{"formula": "barium metaniobate", "sg": "Pmma", "xc": "r²SCAN + spin-orbit coupling", "valence spin splitting [meV]": 0.00, "valence spin splitting coefficient α [eV Å]": 0.00, "conduction spin splitting [meV]": 0.00, "conduction spin splitting coefficient α [eV Å]": 0.00}